Simulation summary

| crystal | space group | functional | result |
|---|---|---|---|
| Ca2In7Sn2 | C2/m | r²SCAN | 5p-projected electron count per Sn site in the occupied bands 2.9; occupied Sn 5p band center relative to the Fermi level -2.33 eV |
| PZT 75/25 | Pm | r²SCAN | 3d-projected electron count per Ti site in the occupied bands 2.0; centroid of the occupied Ti 3d PDOS (E_VBM = 0) -3.09 eV; 2p-projected electron count per O site in the occupied bands 4.9; centroid of the occupied O 2p PDOS (E_VBM = 0) -2.22 eV |
| AgCl6SeTl | P312 | r²SCAN+rVV10 | 6s-projected electron count per Tl site in the occupied bands 1.9; centroid of the occupied Tl 6s PDOS (E_VBM = 0) -3.43 eV; 6p-projected electron count per Tl site in the occupied bands 0.7; 4d-projected electron count per Ag site in the occupied bands 9.9; centroid of the occupied Ag 4d PDOS (E_VBM = 0) -1.69 eV; 4p-projected electron count per Se site in the occupied bands 3.0 |
| Cu5Pd2Pt | I4/mmm | r²SCAN | 4d-projected electron count per Pd site in the occupied bands 9.4; occupied Pd 4d band center relative to the Fermi level -2.68 eV; 5d-projected electron count per Pt site in the occupied bands 9.3; occupied Pt 5d band center relative to the Fermi level -3.09 eV; 3d-projected electron count per Cu site in the occupied bands 9.8; occupied Cu 3d band center relative to the Fermi level -2.36 eV |
| DyO8RbSe2 | P-3 | r²SCAN | 2p-projected electron count per O site in the occupied bands 4.9; centroid of the occupied O 2p PDOS (E_VBM = 0) -1.86 eV |
| C20H28Cd3N2O20 | P-1 | r²SCAN+rVV10 | 2p-projected electron count per N site in the occupied bands 3.7; centroid of the occupied N 2p PDOS (E_VBM = 0) -5.32 eV; 1s-projected electron count per H site in the occupied bands 0.5; centroid of the occupied H 1s PDOS (E_VBM = 0) -6.54 eV; 4d-projected electron count per Cd site in the occupied bands 10; centroid of the occupied Cd 4d PDOS (E_VBM = 0) -6.50 eV |
| tricopper silicide | Cmmm | r²SCAN | 3d-projected electron count per Cu site in the occupied bands 9.7; occupied Cu 3d band center relative to the Fermi level -3.74 eV; 3p-projected electron count per Si site in the occupied bands 3.2; occupied Si 3p band center relative to the Fermi level -5.08 eV |
| Cu2Fr2Te4V | C222 | r²SCAN+rVV10 | 5p-projected electron count per Te site in the occupied bands 4.8; occupied Te 5p band center relative to the Fermi level -2.83 eV |
| BaRhSn | P213 | r²SCAN | 5p-projected electron count per Sn site in the occupied bands 3.0; occupied Sn 5p band center relative to the Fermi level -2.27 eV |
| Ba3GeO | Pnma | r²SCAN+rVV10 | 5p-projected electron count per Ba site in the occupied bands 5.9; centroid of the occupied Ba 5p PDOS (E_VBM = 0) -13.77 eV; 4s-projected electron count per Ge site in the occupied bands 1.7; centroid of the occupied Ge 4s PDOS (E_VBM = 0) -6.98 eV; 4p-projected electron count per Ge site in the occupied bands 4.2; centroid of the occupied Ge 4p PDOS (E_VBM = 0) -0.82 eV |
| In3IrK | Pm-3m | r²SCAN | 3p-projected electron count per K site in the occupied bands 6.0; occupied K 3p band center relative to the Fermi level -16.05 eV; 5d-projected electron count per Ir site in the occupied bands 8.1; occupied Ir 5d band center relative to the Fermi level -3.39 eV; 5s-projected electron count per In site in the occupied bands 1.3; occupied In 5s band center relative to the Fermi level -6.05 eV |
| C7H14Ag2N4S2 | P-1 | r²SCAN+rVV10 | 4d-projected electron count per Ag site in the occupied bands 9.8; centroid of the occupied Ag 4d PDOS (E_VBM = 0) -2.58 eV; 2p-projected electron count per C site in the occupied bands 2.7; centroid of the occupied C 2p PDOS (E_VBM = 0) -5.23 eV; 2p-projected electron count per N site in the occupied bands 3.9; centroid of the occupied N 2p PDOS (E_VBM = 0) -5.13 eV |
| Ag2InGa3 | R-3m | r²SCAN | 4d-projected electron count per Ag site in the occupied bands 9.8; occupied Ag 4d band center relative to the Fermi level -5.35 eV; 5s-projected electron count per In site in the occupied bands 1.2; occupied In 5s band center relative to the Fermi level -5.25 eV; 5p-projected electron count per In site in the occupied bands 1.9; occupied In 5p band center relative to the Fermi level -4.27 eV |
| Ir2Mg2PtY3Zn | Amm2 | r²SCAN | 3d-projected electron count per Zn site in the occupied bands 10; occupied Zn 3d band center relative to the Fermi level -7.30 eV |
| Ag2CdMg2Sc2Tl | P-4m2 | r²SCAN | 6s-projected electron count per Tl site in the occupied bands 1.6; occupied Tl 6s band center relative to the Fermi level -7.29 eV; 6p-projected electron count per Tl site in the occupied bands 3.2; occupied Tl 6p band center relative to the Fermi level -2.47 eV |
| Br6CoTl3 | Cmc21 | r²SCAN+U+rVV10 | 6s-projected electron count per Tl site in the occupied bands 1.8; occupied Tl 6s band center relative to the Fermi level -3.62 eV; 6p-projected electron count per Tl site in the occupied bands 0.9; 3d-projected electron count per Co site in the occupied bands 7.3; occupied Co 3d band center relative to the Fermi level -3.73 eV; 4p-projected electron count per Br site in the occupied bands 5.4 |